First-principles data

| Compound | Space group | Method | Average electron effective mass [m0] |
|---|---|---|---|
| Zr2GeO6 | P-3m1 | PW91+U | 1.13 |